As₂V (C2/m, #12) was studied in HSE06+SOC, where its ni at 300 K equals 1.5e+20 cm⁻³, its ni at 600 K equals 2.1e+20 cm⁻³ and its ni at 900 K equals 3e+20 cm⁻³.
Within HSE06+SOC, Ba2Ge (Pnma) is found to have a ni at 300 K of 1.3e+16 cm⁻³, a ni at 600 K of 1e+18 cm⁻³ and a ni at 900 K of 7.1e+18 cm⁻³.
CaSe₆Sn₅ (C2/m, #12) was studied in r²SCAN+SOC (remark: The undoped crystal's own electrons and holes change the coefficient by 10 μV/K or more up to 10¹⁹ per cm³ at 600 K and up to 10¹⁹ at 900 K, and the second set's often at heavier doping and lower temperature too. Those values hang on the gap, and on giving electrons and holes the same relaxation time. r2SCAN usually makes a gap too narrow. HSE06 gives these bands a gap of 0.35 eV), where its ni at 300 K equals 2.7e+16 cm⁻³, its ni at 600 K equals 1.3e+18 cm⁻³ and its ni at 900 K equals 7.9e+18 cm⁻³.
BiLa₂N (P4/nmm, #129) was studied in HSE06+SOC, where its ni at 300 K equals 6.4e+19 cm⁻³, its ni at 600 K equals 9.3e+19 cm⁻³ and its ni at 900 K equals 1.4e+20 cm⁻³.
Within r²SCAN+SOC, AlNOZn (Pmc2₁, #26) is found to have a ni at 900 K of 4e+15 cm⁻³.
GaOSbSr (P6₃mc, #186) was studied in HSE06+SOC, where its ni at 900 K equals 6.8e+15 cm⁻³.
ordered ZnTe₀.₈Se₀.₂ (P3m1, #156) was studied in r²SCAN+SOC (remark: The undoped crystal's own electrons and holes change the coefficient by 10 μV/K or more up to 10¹⁸ per cm³ at 900 K, and the second set's often at heavier doping and lower temperature too. Those values hang on the gap, and on giving electrons and holes the same relaxation time. r2SCAN usually makes a gap too narrow. HSE06 gives these bands a gap of 1.22 eV), where its ni at 600 K equals 5.7e+15 cm⁻³ and its ni at 900 K equals 1.4e+17 cm⁻³.
Bi2Sn3Se6 (R-3m) was studied in HSE06+SOC, where its ni at 300 K equals 2.4e+18 cm⁻³, its ni at 600 K equals 1.9e+19 cm⁻³ and its ni at 900 K equals 5e+19 cm⁻³.
Within r²SCAN+SOC, Ga₄LiY (P-6m2, #187) (remark: The undoped crystal's own electrons and holes change the coefficient by 10 μV/K or more up to 10²⁰ per cm³ at 300 K, up to 10²⁰ at 600 K and up to 10²⁰ at 900 K, and the second set's often at heavier doping and lower temperature too. Those values, of which some even have their sign reversed, hang on the overlap, and on giving electrons and holes the same relaxation time. r2SCAN can close a real gap. HSE06 gives these bands no gap) is found to have a ni at 300 K of 2.5e+20 cm⁻³, a ni at 600 K of 2.7e+20 cm⁻³ and a ni at 900 K of 3.2e+20 cm⁻³.
Within r²SCAN+SOC, CuGaHg₂Se₄ (I-42m, #121) (remark: The undoped crystal's own electrons and holes change the coefficient by 10 μV/K or more up to 10¹⁹ per cm³ at 300 K, up to 10²⁰ at 600 K and up to 10²⁰ at 900 K, and the second set's often at heavier doping and lower temperature too. Those values, of which some even have their sign reversed, hang on the gap, and on giving electrons and holes the same relaxation time. r2SCAN can close a real gap) is found to have a ni at 300 K of 1.5e+18 cm⁻³, a ni at 600 K of 5.9e+18 cm⁻³ and a ni at 900 K of 1.5e+19 cm⁻³.
Within HSE06+SOC, GeSe₂ (Ibam, #72) is found to have a ni at 900 K of 1.7e+15 cm⁻³.
Within HSE06, CuP₂Sm (I4/mmm, #139) is found to have a ni at 300 K of 2.3e+21 cm⁻³, a ni at 600 K of 2.3e+21 cm⁻³ and a ni at 900 K of 2.4e+21 cm⁻³.
Within r²SCAN+SOC, RhSiTe (P21/c) (remark: The undoped crystal's own electrons and holes change the coefficient by 10 μV/K or more up to 10¹⁸ per cm³ at 600 K and up to 10¹⁹ at 900 K, and the second set's often at heavier doping and lower temperature too. Those values hang on the gap, and on giving electrons and holes the same relaxation time. r2SCAN usually makes a gap too narrow. HSE06 gives these bands a gap of 0.95 eV) is found to have a ni at 300 K of 8.6e+13 cm⁻³, a ni at 600 K of 1.7e+17 cm⁻³ and a ni at 900 K of 3.6e+18 cm⁻³.
Within r²SCAN+SOC, CdGaSbSe (R3m, #160) (remark: The undoped crystal's own electrons and holes change the coefficient by 10 μV/K or more up to 10¹⁸ per cm³ at 600 K and up to 10¹⁸ at 900 K, and the second set's often at heavier doping and lower temperature too. Those values hang on the gap, and on giving electrons and holes the same relaxation time. r2SCAN usually makes a gap too narrow. HSE06 gives these bands a gap of 0.74 eV) is found to have a ni at 300 K of 2.1e+14 cm⁻³, a ni at 600 K of 5.7e+16 cm⁻³ and a ni at 900 K of 5.4e+17 cm⁻³.
Cu2CdSnSe3S (Cm) was studied in HSE06+SOC, where its ni at 600 K equals 1.4e+16 cm⁻³ and its ni at 900 K equals 3.1e+17 cm⁻³.
zinc-blende CdSe (F-43m, #216) was studied in r²SCAN+SOC (remark: The undoped crystal's own electrons and holes change the coefficient by 10 μV/K or more up to 10¹⁸ per cm³ at 900 K, and the second set's often at heavier doping and lower temperature too. Those values hang on the gap, and on giving electrons and holes the same relaxation time. r2SCAN usually makes a gap too narrow. HSE06 gives these bands a gap of 1.39 eV), where its ni at 600 K equals 1.4e+15 cm⁻³ and its ni at 900 K equals 6.4e+16 cm⁻³.
Within r²SCAN+SOC, rhombohedral GeSb₂Te₄ (remark: The undoped crystal's own electrons and holes change the coefficient by 10 μV/K or more up to 10¹⁸ per cm³ at 300 K, up to 10¹⁹ at 600 K and up to 10²⁰ at 900 K, and the second set's often at heavier doping and lower temperature too. Those values hang on the gap, and on giving electrons and holes the same relaxation time. r2SCAN usually makes a gap too narrow. HSE06 gives these bands a gap of 0.21 eV) is found to have a ni at 300 K of 3.4e+17 cm⁻³, a ni at 600 K of 4.7e+18 cm⁻³ and a ni at 900 K of 2.1e+19 cm⁻³.
Ag2CdGeTe2Se2 (Fmm2) was studied in r²SCAN+SOC (remark: The undoped crystal's own electrons and holes change the coefficient by 10 μV/K or more up to 10¹⁹ per cm³ at 300 K, up to 10²⁰ at 600 K and up to 10²⁰ at 900 K, and the second set's often at heavier doping and lower temperature too. Those values, of which some even have their sign reversed, hang on the gap, and on giving electrons and holes the same relaxation time. r2SCAN usually makes a gap too narrow. HSE06 gives these bands a gap of 0.41 eV), where its ni at 300 K equals 9.4e+17 cm⁻³, its ni at 600 K equals 5.6e+18 cm⁻³ and its ni at 900 K equals 1.9e+19 cm⁻³.
OSn (Cmce, #64) was studied in r²SCAN+SOC, where its ni at 900 K equals 4.6e+15 cm⁻³.
Within HSE06+SOC, AgCdCuSiTe₄ (I-4, #82) is found to have a ni at 600 K of 1.3e+15 cm⁻³ and a ni at 900 K of 7.4e+16 cm⁻³.
Within r²SCAN+SOC, BaTiSe3 (P63/mmc) (remark: The undoped crystal's own electrons and holes change the coefficient by 10 μV/K or more up to 10²¹ per cm³ at 300 K, up to 10²¹ at 600 K and up to 10²¹ at 900 K, and the second set's often at heavier doping and lower temperature too. Those values, of which some even have their sign reversed, hang on the overlap, and on giving electrons and holes the same relaxation time. r2SCAN can close a real gap. HSE06 gives these bands no gap) is found to have a ni at 300 K of 2.6e+20 cm⁻³, a ni at 600 K of 3.7e+20 cm⁻³ and a ni at 900 K of 5.2e+20 cm⁻³.
FePTe (P21/c) was studied in r²SCAN+SOC (remark: The undoped crystal's own electrons and holes change the coefficient by 10 μV/K or more up to 10¹⁹ per cm³ at 900 K, and the second set's often at heavier doping and lower temperature too. Those values, of which some even have their sign reversed, hang on the gap, and on giving electrons and holes the same relaxation time. r2SCAN usually makes a gap too narrow), where its ni at 600 K equals 4.3e+16 cm⁻³ and its ni at 900 K equals 2.8e+18 cm⁻³.
Within r²SCAN+SOC, BaBi₂O₅ (Cmcm, #63) (remark: The undoped crystal's own electrons and holes change the coefficient by 10 μV/K or more up to 10²⁰ per cm³ at 300 K, up to 10²¹ at 600 K and up to 10²¹ at 900 K, and the second set's often at heavier doping and lower temperature too. Those values, of which some even have their sign reversed, hang on the overlap, and on giving electrons and holes the same relaxation time. r2SCAN can close a real gap. HSE06 gives these bands no gap) is found to have a ni at 300 K of 3.4e+19 cm⁻³, a ni at 600 K of 1.1e+20 cm⁻³ and a ni at 900 K of 2.4e+20 cm⁻³.
Al₂CS (P-4m2, #115) was studied in r²SCAN+SOC (remark: The undoped crystal's own electrons and holes change the coefficient by 10 μV/K or more up to 10¹⁸ per cm³ at 900 K, and the second set's often at heavier doping and lower temperature too. Those values hang on the gap, and on giving electrons and holes the same relaxation time. r2SCAN usually makes a gap too narrow. HSE06 gives these bands a gap of 1.18 eV), where its ni at 600 K equals 1.2e+16 cm⁻³ and its ni at 900 K equals 3.7e+17 cm⁻³.